Computed values

At the MACE-MPA-0 (machine-learned potential) level, WTa$_2$ [P$\bar{1}$, triclinic] shows a lowest optical-branch frequency at the BZ center (negative for an imaginary mode) of 95.87 cm^-1.

At the PBEsol level, Rb$_2$HSeI [P2$_1$/m, monoclinic] (remark: without LO-TO splitting) shows a top zone-centre optical mode of 2282 cm^-1.

At the PBEsol level, Rb2Sr2AsSb [P4mm] shows a Θ$_D$ (elastic) of 139.4 K.

At the LDA level, Cs$_2$RbGaF$_6$ [R$\bar{3}$, rhombohedral] shows a conduction-band effective mass of 0.44 m₀.

According to LDA, ordered V$_5$In$_{0.5}$Ga$_{0.5}$ [C2/m, monoclinic] (remark: doubtful: it includes the strain energy of another functional's geometry) has an enthalpy of mixing ΔH$_{mix}$ from the Cmmm end members V$_5$In and V$_5$Ga of 10.18 meV atom⁻¹.

According to vdW-DF, SrPdAuSiGe [C2, monoclinic] (remark: doubtful: it includes the strain energy of another functional's geometry) has an enthalpy of mixing ΔH$_{mix}$ from the I$\bar{4}$m2 end members SrPdAuSi$_2$ and SrPdAuGe$_2$ of 0.237 meV atom⁻¹.

At the PBEsol level, ScTiAg$_2$ [Pmma, orthorhombic] (in the ScTiPt$_2$ lattice) shows a mean NN distance of 2.744 Å and a mean bond length between the Ag site and its 12 nearest neighbours of 2.841 Å.

At the PBEsol+U level, wurtzite zinc oxide [P6$_3$mc, hexagonal] (-3% (10$\bar{1}$0) biaxial strain, out-of-plane dimension fixed) shows a lowest optical-branch frequency at the BZ center (negative for an imaginary mode) of 91.22 cm^-1.